DFT (r2SCAN) gives Heusler LiNi2Sn a L* of 75, a color coordinate a* of 4, a yellowness (b*) of 11 and a chroma C* of 12.

DFT (r2SCAN) gives FeNi2Zn (I4/mmm) (remark: metallic, and in good metals electrons carry most of the heat) a bulk-to-shear modulus ratio of 2.30, a longitudinal elastic wave velocity (v_l) of 5.77 km s⁻¹, a sound velocity v_T (shear mode) of 3.03 km s⁻¹, an average acoustic velocity of 3.38 km s⁻¹, a Debye temp. of 447 K and a minimum lattice contribution to the thermal conductivity of 1.3 W/m·K.